PBE run on Ta₃Mo₂CrN₆ in C2/m, (001)-plane biaxial strain: -0.75% finished: maximum first-shell bond length around nitrogen = 2.264 angstrom, strain component in the direction normal to (001) = 0.374 %
r2SCAN run on YSc2N3 in C2/m, +1% biaxial strain in the (100) plane finished: maximum first-shell bond length around nitrogen = 2.415 angstrom, strain component in the direction normal to (100) = -0.449 %
PBEsol run on ordered Ta₀.₅Nb₀.₅N in Imm2, (100)-plane biaxial strain: -3% finished: maximum first-shell bond length around nitrogen = 2.194 angstrom, strain component in the direction normal to (100) = 2.020 %
r2SCAN run on ordered Hf₀.₁₂₅Zr₀.₇₅Ti₀.₁₂₅N in P2/m, uniaxial strain ∥ [010]: +3% finished: maximum first-shell bond length around nitrogen = 2.316 angstrom, strain averaged over the two transverse directions = -0.800 %
PBEsol run on ordered Ge₁.₅Si₁.₅N₄ in C2, uniaxial strain ∥ [001]: -1.5% finished: maximum first-shell bond length around nitrogen = 1.871 angstrom, strain averaged over the two transverse directions = 0.528 %
r2SCAN run on Sr₂CrN₃ in P1̄, P = 12 GPa finished: maximum first-shell bond length around nitrogen = 1.852 angstrom, volume strain ε_V = -9.537 %
PBE run on Al₄N₃P in Pm, (001)-plane biaxial strain: +1% finished: maximum first-shell bond length around nitrogen = 2.028 angstrom, strain component in the direction normal to (001) = -0.664 %
PBEsol run on YSc₂Ga₃N₆ in C2, (010)-plane biaxial strain: +1.5% finished: maximum first-shell bond length around nitrogen = 2.380 angstrom, strain component in the direction normal to (010) = -0.789 %
LDA run on AlB₅N₆ in Cm, (100)-plane biaxial strain: -1.2% finished: maximum first-shell bond length around nitrogen = 1.809 angstrom, strain component in the direction normal to (100) = 0.477 %
r2SCAN run on Ca₄HfN₄ in P1̄, (100)-plane biaxial strain: -2% finished: maximum first-shell bond length around nitrogen = 2.085 angstrom, strain component in the direction normal to (100) = 1.815 %
PBE run on Y2ScAsN4 in Pmm2, at 2 GPa finished: maximum first-shell bond length around nitrogen = 2.372 angstrom, volume strain ε_V = -1.492 %
PBE run on Hf₃AlN in Cmcm finished: maximum first-shell bond length around nitrogen = 2.274 angstrom